First-principles data

Task: estimate the SevenNet-0 (machine-learned potential) result for MgIrGe [P-62m].
Answer: ΔH_f -0.5 eV/atom

Q: What does PBEsol+SOC give for substitutional Ta on the U site in tetragonal URhGa5 [P4/mmm] (site fraction 1/4) (remark: doubtful)?
A: The average DOS within approximately ±0.4 eV of the Fermi level is 0.720 states/eV per atom, the M_tot per cell is 1.698 μB, the maximum site-projected spin moment is 1.302 μB and the maximum absolute site-resolved orbital moment m_orb is 1.271 μB.

Q: What does HSE give for the (010) surface of MoIr2 [Cmcm] (14.3 Å film)?
A: The calculated electronic band gap is 0.0 eV.

Q: What does GGA-PBEsol give for a neutral Cd vacancy in CdIn2S2Se2 [C2] (35-atom cell)?
A: The calculated max. energy gap near E_F is 0.808 eV and the calculated ε(lowest unoccupied) − ε(highest occupied) is 0.000 eV.
In experiments on undoped CdIn2S2Se2 (phase not stated), the band gap is 1.95 eV (298 K).